DFT results

HISS gives N_O point defect close to the interface of amorphous HfO$_{2}$ on amorphous InGaZn$_{4}$O$_{7}$ (6.7 Å deep in a-InGaZn$_{4}$O$_{7}$, measured from interface 1) (remark: one site in one model; a metastable level in HSE06; the glass itself may hold the carrier; includes a wider rearrangement of the stack; an unsure charge correction; its depth differs with its charge; the same calculation in HSE06 missed its lab check) an E(+5/+4) − E$_{V}$, with E$_{V}$ of amorphous InGaZn$_{4}$O$_{7}$ of 2.43 eV. r2SCAN predicts that V_O plus 2 N replacing 2 neighboring O, near the a-Al$_{2}$O$_{3}$/a-InGaZn$_{4}$O$_{7}$ heterointerface (0.1 Å deep in a-Al$_{2}$O$_{3}$, measured from interface 1) (remark: one site in one model; the glass itself may hold the carrier; involves a charge at which two N have bonded as N2 or its anion; a lower electronic state wasn't relaxed; the defect moves or rebonds away from this site; includes a wider rearrangement of the stack; the same calculation in HSE06 missed its lab check) has an E(+5/+4) − E$_{V}$, with E$_{V}$ of amorphous InGaZn$_{4}$O$_{7}$ of 0.52 eV.